| Crystal | Space group | Case | Functional | Remark | Bulk modulus [GPa] | measured |
|---|---|---|---|---|---|---|
| Zr2TiNiSi4 | Pm | - | MACE-MPA-0 (machine-learned potential) | - | 129 | - |
| Li8TiO6 | P6_3cm | - | rigid-ion Morse (force field) | - | 103 | - |
| GaP | P63mc | on the lattice of InP | MACE-MPA-0 (machine-learned potential) | - | 19 | unstrained GaP (zincblende, F-43m): bulk modulus = 88.7 GPa |
| rock-salt InSe | Fm-3m | - | rev-vdW-DF2 | - | 52 | bulk modulus = 51.2 GPa (rock-salt, high-pressure phase, equation of state extrapolated to zero pressure, powder XRD) |
| scandium pyrosilicate | C2/m | on the lattice of Er2Si2O7 | GGA-PBEsol | - | 100 | - |
| Cd6SSe5 | P3m1 | - | PET-MAD-S 1.6 (machine-learned potential) | - | 50 | - |
| Al4PAs2Sb | Cm | - | GGA-PBEsol | - | 69 | - |
| Sc2InGaS6 | Cm | - | SevenNet-l3i5 (machine-learned potential) | - | 39 | - |
| Ca2TiSnO6 | Pmm2 | - | rigid-ion Morse (force field) | doubtful: the cell is unstable against strain in DFT | 167 | - |
| rock-salt LaP | Fm-3m | - | MACE-MPA-0 (machine-learned potential) | - | 69 | bulk modulus = 67 GPa |
| zinc blende ZnO | - | - | DFT-LDA | - | 158 | ZnO (wurtzite, P63mc): bulk modulus = 142.4 GPa |
| LiCdN | P2_1/c | - | SevenNet-l3i5+D3(BJ) (machine-learned potential) | - | 59 | - |
| Ti2AgAl | P4/mmm | - | PET-OMat-S (machine-learned potential) | - | 107 | - |
| MnIrCoNi5 | Pmmm | - | SevenNet-0 (machine-learned potential) | - | 193 | - |
| Ga3AlSbAs3 | Cm | - | GFN1-xTB (tight binding) | - | 58 | - |
| Zn4Hg2SeSTe4 | C2 | - | PET-OMat-S (machine-learned potential) | - | 43 | - |